Within DFT (r2SCAN), CeRuSi3 (I4mm) is found to have a mass density of 6.18 g cm⁻³. NbO4Ta (C2/m) was studied in r²SCAN shifted to the HSE06 gap, where its index of refraction for b-polarized light (589 nm) equals 1.99, its principal refractive index at 589 nm (14° from a) equals 2.10 and its n(589 nm) at 36° from c equals 3.51. Within r²SCAN+rVV10, Ba4Au2AsP (P2/m) is found to have a nearest-neighbour bond length d(Ba–P) of 3.19 Å, a nearest-neighbour bond length d(Ba–As) of 3.23 Å and a nearest-neighbour bond length d(Ba–Au) of 3.40 Å. CrLaMg2N4 (Pmn21) was studied in DFT (r2SCAN), where its nearest-neighbour bond length d(Cr–N) equals 1.78 Å, its nearest-neighbour bond length d(Mg–N) equals 2.07 Å and its nearest-neighbour bond length d(La–N) equals 2.37 Å. Within r²SCAN+rVV10, CsBeMnSe3 (Cmcm) is found to have a density of states at the Fermi energy of 0.36 per eV per atom. CeScSi (I4/mmm) was studied in DFT (r2SCAN), where its shear modulus G equals 41.1 GPa, its E-modulus equals 101 GPa, its Poisson's coefficient ν equals 0.23, its mass density equals 4.77 g cm⁻³, its bulk modulus (K) equals 61.4 GPa and its universal anisotropy factor AU equals 0.36. B2Mg2Rh5W (P4/mbm) was studied in DFT (r2SCAN), where its ħω_p (intraband, unscreened) equals 3.64 eV, its smallest principal value of unscreened ħω_p equals 2.89 eV, its lowest-energy plasmon equals 16.82 eV, its solar absorptivity of the opaque material equals 46 %, its fraction of daylight transmitted by a 10-nm-thick film equals 26 % and its width of the energy range where the principal components of Re ε differ in sign equals 0.00 eV. Er7I12Ir (R-3) was studied in hybrid DFT (HSE06) (remark: 4f levels left out), where its calculated direct band gap equals 0.76 eV, its calculated band gap with SOC equals 0.63 eV and its calculated spin-orbit-corrected direct band-gap energy equals 0.71 eV.